The (112̄0) face of AsCaLaSe (space group R3m, no. 160) (12.8 Å film) was studied in optB88-vdW (remark: doubtful: it includes the strain energy of another functional's geometry), where its surface energy per unit area equals 1.1 J/m^2.
Within SOGGA, Pb substituting for In (site 5 of 6) in In6PAs2Sb3 (space group P1) (1 in 12) (remark: doubtful) is found to have an energy of substitution of 0.9 eV.
Within r²SCAN, a neutral K vacancy (VK) in K₂LiSb (space group Cmcm, no. 63) (32-atom cell) (remark: doubtful: the moment doesn't fit the electron count, so bands are partly filled on this k-mesh) is found to have a total spin moment ms of the cell of 0.756 μ_B and a maximum local spin moment of 0.143 μ_B.
Within HSE06, the (010) face of ClN₂Sr₂ (space group C2/c, no. 15) (8.1 Å film) (remark: doubtful: it includes the strain energy of another functional's geometry) is found to have a surface energy per unit area of 0.5 J/m^2.